α-cristobalite SiO2(101) with 4.9 single silanols per nm², etch step (*O)SiF2(CH3) + HF(g) + NH3(g) → *OH + NH3(g) + SiF3(CH3)(g) (HF breaking the last Si-O back bond, with NH3 as the proton's relay), 1.63 nm² cell; r2SCAN+rVV10 (remark: the saddle covers only a later part of the step; so low a frequency is only rough); lower bound on the magnitude of the TS imaginary frequency: 108 cm^-1